First-principles data

V_O plus 2 N replacing 2 neighboring O, near the a-HfO2/a-In2O3 heterointerface (0.0 Å from interface 1 on the amorphous HfO2 side) was studied in HSE06 hybrid DFT (remark: one site in one model; the defect moves or rebonds away from this site), where its total spin moment in charge state +1 equals 1 μB and its highest Hirshfeld atomic spin density, on N, q = +1 equals 0.71 μB.

Within HSE06 hybrid DFT, adjacent Se vacancies on opposite sides of the layer in free-standing monolayer 1T-PtSe2 (remark: may be a broken-symmetry spin state; such sites, shapes and spins missed their lab check) is found to have an overall spin moment when the charge is 0 of 0.0 μB.

Within HSE06 hybrid DFT, an adatom of S on free-standing monolayer 2H-MoTe2 (remark: such sites, shapes and spins missed their lab check) is found to have an overall spin moment when the charge is 0 of 0.0 μB, a nearest-neighbour S–Te distance in charge state 0 of 2.26 angstrom, an elevation of the sulfur atom above the sheet's outer plane of atoms with charge 0 of 2.08 angstrom, a Bader charge on S (q = 0) of -0.66 e, a nearest-neighbour S–Te distance in charge state -1 of 2.28 angstrom and an elevation of the sulfur atom above the sheet's outer plane of atoms with charge -1 of 2.03 angstrom.

Within HSE06 hybrid DFT, N_O-H complex near the a-HfO2/a-InGaZn4O7 interface (2.7 Å from interface 1 on the amorphous InGaZn4O7 side) (remark: one site in one model; the passivant doesn't stay bonded at the defect; its depth differs with its charge) is found to have a total spin moment in charge state +2 of 0.00 μB.

an O vacancy with added F near the interface of amorphous HfO2 on amorphous InGa3Zn2O8 (5.8 Å into the amorphous HfO2 from interface 1) was studied in HSE06 hybrid DFT (remark: one site in one model), where its total spin moment in charge state +1 equals 0.00 μB, its F–Hf bond length, the shortest bond of the F atom, in charge state +1 equals 2.089 angstrom and its IAO charge of the F atom, charge state +1 equals -0.49 e.

Within HSE06 hybrid DFT, a vacancy of Pd in free-standing monolayer PdS2 (pentagonal) (remark: such sites, shapes and spins missed their lab check) is found to have an overall spin moment when the charge is -1 of 1 μB and an overall spin moment when the charge is -2 of 0.0 μB.

Within HSE06 hybrid DFT, Fe_Ga-H complex near the a-Al2O3/a-InGaZnO4 interface (2.3 Å from interface 1 on the amorphous InGaZnO4 side) (remark: one site in one model) is found to have a total spin moment in charge state +2 of 4 μB and a highest Hirshfeld atomic spin density, on Fe, q = +2 of 3.40 μB.

a Si vacancy near the interface of pseudomorphic Si0.75Ge0.25 on Si(001) (0.7 Å into the Si from interface 1, at a site bonded to 4 Si) was studied in HSE06 hybrid DFT (remark: one site in one model), where its total spin moment in charge state -1 equals 1 μB, its shortest Si-Si distance across the vacancy in charge state -1 equals 2.72 angstrom and its highest Hirshfeld atomic spin density, on Si, q = -1 equals 0.26 μB.

Within HSE06 hybrid DFT, V_O with 2 added F near the a-HfO2/a-In3GaZn2O8 interface (2.9 Å from interface 1 on the amorphous In3GaZn2O8 side) (remark: one site in one model) is found to have a total spin moment in charge state 0 of 0.00 μB.

V_O near the a-Al2O3/a-InGa3Zn2O8 interface (site with 1 Al and 2 Ga neighbors in amorphous InGa3Zn2O8, 0.8 Å away from interface 2) was studied in HSE06 hybrid DFT (remark: one site in one model), where its total spin moment in charge state 0 equals 0.00 μB and its shortest Al-Ga distance across the vacancy in charge state 0 equals 2.65 angstrom.

O-deficient site (V_O) with added Cl close to the a-SiO2/a-InGaZnO4 interface (3.3 Å from interface 1 on the amorphous InGaZnO4 side) was studied in HSE06 hybrid DFT (remark: one site in one model), where its total spin moment in charge state +1 equals 0.00 μB, its Cl–Zn bond length, the shortest bond of the Cl atom, in charge state +1 equals 2.379 angstrom and its IAO charge of the Cl atom, charge state +1 equals -0.26 e.

an interstitial C atom close to the interface between SiO2 and 4H-SiC(11-20) (0.9 Å into the amorphous SiO2 from interface 1, bonded to 1 C + 1 O at charge +2, bonded to 1 O at charge -2) was studied in HSE06 hybrid DFT (remark: one site in one model; the defect moves or rebonds away from this site; its depth differs with its charge), where its total spin moment in charge state -1 equals 1 μB, its C–O bond length, the shortest bond of the C atom, in charge state -1 equals 1.176 angstrom, its IAO charge of the C atom, charge state -1 equals 0.43 e and its highest Hirshfeld atomic spin density, on C, q = -1 equals 0.53 μB.

interstitial iron within the layer of free-standing single-layer 2H-WS2 was studied in HSE06 hybrid DFT (remark: the same atoms are lower as another defect; such sites, shapes and spins missed their lab check), where its overall spin moment when the charge is +2 equals 2 μB, its nearest-neighbour Fe–W distance in charge state +2 equals 2.24 angstrom, its Bader charge on Fe (q = +2) equals 0.49 e, its overall spin moment when the charge is +1 equals 3 μB, its nearest-neighbour Fe–W distance in charge state +1 equals 2.22 angstrom and its Bader charge on Fe (q = +1) equals 0.49 e.

Within HSE06 hybrid DFT, V_O near the a-HfO2/a-InGaZnO4 interface (site with 1 Ga and 2 Zn neighbors in amorphous InGaZnO4, 1.4 Å away from interface 1) (remark: one site in one model) is found to have a total spin moment in charge state +2 of 0.00 μB and a shortest Ga-Zn distance across the vacancy in charge state +2 of 3.66 angstrom.

Within HSE06-D3(BJ) on r²SCAN+rVV10 geometries, a single NO molecule on suspended single-layer h-BN containing a one-ring, six-atom vacancy with 6 singly H-terminated edge atoms (dissociated and chemisorbed) (remark: bonds of the sheet break open; the molecule pulls one of the sheet's atoms from its place; one such state, which may not be the lowest) is found to have a magnetic moment from the integrated net spin density of 1 μB and a calculated Γ-point band gap (72-atom sheet supercell) of 3.30 eV.

Within HSE06 hybrid DFT, a near-interface V_Si in the Si(001)/SiO2 system, interface model 3 (site bonded to 2 O + 2 Si, 0.6 Å into Si from interface 2) (remark: one site in one model) is found to have a total spin moment in charge state +1 of 1 μB, a shortest O-Si distance across the vacancy in charge state +1 of 1.63 angstrom and a highest Hirshfeld atomic spin density, on Si, q = +1 of 0.55 μB.

an N vacancy near the interface of Si3N4 deposited on the polar faces of GaN (interface 1: Ga-polar GaN(0001) against Si3N4, site 3.9 Å into GaN with 4 Ga neighbours) was studied in HSE06 hybrid DFT (remark: one site in one model), where its total spin moment in charge state 0 equals 1 μB, its shortest Ga-Ga distance across the vacancy in charge state 0 equals 2.91 angstrom and its highest Hirshfeld atomic spin density, on Ga, q = 0 equals 0.29 μB.

Within HSE06 hybrid DFT, Si-for-S substitution in a freestanding 1T-phase SnS2 monolayer (remark: the same atoms are lower as another defect; such sites, shapes and spins missed their lab check) is found to have an overall spin moment when the charge is +2 of 0.0 μB, a nearest-neighbour Si–S distance in charge state +2 of 2.17 angstrom, a Bader charge on Si (q = +2) of 1.20 e, an overall spin moment when the charge is +1 of 1 μB, a nearest-neighbour Si–S distance in charge state +1 of 2.16 angstrom and a Bader charge on Si (q = +1) of 1.22 e.

Within HSE06 hybrid DFT, Pb on S's site in free-standing monolayer 2H-MoS2 (remark: such sites, shapes and spins missed their lab check) is found to have an overall spin moment when the charge is 0 of 2 μB, a nearest-neighbour Pb–Mo distance in charge state 0 of 3.07 angstrom, a Bader charge on Pb (q = 0) of 0.65 e, an overall spin moment when the charge is -1 of 1 μB, a nearest-neighbour Pb–Mo distance in charge state -1 of 2.99 angstrom and a Bader charge on Pb (q = -1) of 0.49 e.

Within HSE06 hybrid DFT, free-standing GaSe monolayer with Si at the Ga site (remark: such sites, shapes and spins missed their lab check) is found to have an overall spin moment when the charge is -1 of 0.0 μB, a nearest-neighbour Si–Ga distance in charge state -1 of 2.37 angstrom and a Bader charge on Si (q = -1) of 0.62 e.

Within HSE06 hybrid DFT, the oxygen vacancy near the interface between a HfO2/SiO2 stack and Si0.5Ge0.5(001) strained to the silicon lattice (0.1 Å into the amorphous SiO2 from interface 1, the upper (001) face of Si0.5Ge0.5 against SiO2, at a site bonded to 2 Si) (remark: one site in one model) is found to have a total spin moment in charge state -2 of 0.00 μB and a shortest Si-Si distance across the vacancy in charge state -2 of 5.69 angstrom.

free-standing GaTe monolayer with Sb at the Ga site was studied in HSE06 hybrid DFT (remark: such sites, shapes and spins missed their lab check), where its overall spin moment when the charge is +2 equals 0.0 μB, its nearest-neighbour Sb–Te distance in charge state +2 equals 2.77 angstrom, its Bader charge on Sb (q = +2) equals 0.36 e, its overall spin moment when the charge is +1 equals 1 μB, its nearest-neighbour Sb–Ga distance in charge state +1 equals 2.74 angstrom and its Bader charge on Sb (q = +1) equals 0.32 e.

a Ge dangling bond (backed by three Ge) near the interface of GeO2 on Ge(111) (1.0 Å into the Ge from interface 1) was studied in HSE06 hybrid DFT (remark: one site in one model), where its total spin moment in charge state 0 equals 1 μB, its d(Ge–Ge), shortest bond of the Ge atom, q = 0 equals 2.427 angstrom, its IAO charge of the Ge atom, charge state 0 equals 0.07 e and its highest Hirshfeld atomic spin density, on Ge, q = 0 equals 0.52 μB.

Within HSE06 hybrid DFT, an adatom of S on the S face on free-standing monolayer MoSSe (Janus 2H) (remark: such sites, shapes and spins missed their lab check) is found to have an overall spin moment when the charge is +1 of 1 μB and an overall spin moment when the charge is 0 of 0.0 μB.